Simulation summary

Sn₄Mn₄Sm₃ in Immm
functional: r2SCAN
remark: 4f moments left out
largest site-resolved magnetic moment: 3.95 Bohr magnetons
magnetic polarization J: 0.00 T
magnitude of the spin polarisation of the Fermi-level density of states: 0.00 %
E(lowest non-FM order) − E(FM): -109 meV per magnetic atom

CrCoLiO₄ in Imma
functional: r²SCAN+U
density ρ: 4.49 g/cm3
signed distance to the hull of all other phases (positive above): 95 meV per atom

SnPb₂SrTe₄ in R-3m
functional: r2SCAN
bulk modulus: 41 GPa

Ir₃Sr₂O₈ in R-3m
functional: r2SCAN
shear modulus: 45 GPa
Young's modulus: 120 GPa